Calculated properties

Q: What does PBE0 give for Be2C (Fm-3m)?
A: The theoretical band gap is 2.61 eV.